## TlNiPdF5 (space group Imma)
DFT-HSE06 results
largest unsigned sphere-projected magnetic moment among nickel sites: 1.75 μ_B

## tetragonal YFe<sub>2</sub>Si<sub>2</sub>B (space group P4/mmm)
DFT-r2SCAN results
average spin moment m<sub>s</sub> per Fe site including the moments it induces: 1.67 μ_B